Calculations on CuPdBa3 [P2_1/m] with r2SCAN yield a reflection dip wavelength λ_dip of 460 nm and a minimum reflectance of the dip of 38 %. With r2SCAN, we obtain for Ga5CoMg [P4/mmm] a reflection dip wavelength λ_dip of 540 nm and a minimum reflectance of the dip of 62 %. With r2SCAN, we obtain for ZrCu2Zn10 [Fmmm] a reflection dip wavelength λ_dip of 480 nm and a minimum reflectance of the dip of 51 %. With r2SCAN, we obtain for Zn4MgCa3 [P4/mmm] a reflection dip wavelength λ_dip of 540 nm and a minimum reflectance of the dip of 60 %. With r2SCAN, we obtain for Zn2Ru4HfGe [P4/mmm] a reflection dip wavelength λ_dip of 570 nm and a minimum reflectance of the dip of 40 %. Calculations on PtIrLa4Se2 [P2/m] with r2SCAN+rVV10 yield a reflection dip wavelength λ_dip of 630 nm and a minimum reflectance of the dip of 21 %. Calculations on ZnCuRu [P4/nmm] with r2SCAN yield a reflection dip wavelength λ_dip of 470 nm and a minimum reflectance of the dip of 61 %. With r2SCAN, we obtain for Sc5Ir6Ga [Immm] a reflection dip wavelength λ_dip of 400 nm and a minimum reflectance of the dip of 33 %. With r2SCAN, we obtain for TaFe2Zn [Fm-3m] a reflection dip wavelength λ_dip of 480 nm and a minimum reflectance of the dip of 44 %. With r2SCAN, we obtain for La2NSe [R3m] a reflection dip wavelength λ_dip of 600 nm and a minimum reflectance of the dip of 18 %. With r2SCAN, we obtain for Ni2NbTi2 [P4/mbm] a reflection dip wavelength λ_dip of 410 nm and a minimum reflectance of the dip of 53 %. With r2SCAN, we obtain for IrNiCaGe2 [I-4m2] a reflection dip wavelength λ_dip of 490 nm and a minimum reflectance of the dip of 35 %.